Compound, Case, Method, Remark, "Mean cation Bader charge in cation layer 1 (counted from the surface, mean of both faces) [e]", "Mean cation Bader charge in cation layer 2 (counted from the surface, mean of both faces) [e]", "Mean cation Bader charge in cation layer 3 (counted from the surface, mean of both faces) [e]"
"t-HfO2 (001) slab in vacuum (P42/nmc, 6 cation layers)", "indexed on a 3.6 × 3.6 × 5.2 Å cell, 2×1 cell, bare", r2SCAN+rVV10, not checked against measurements; it may have no barrier to the lower form; only metastable, 2.58, 2.65, 2.66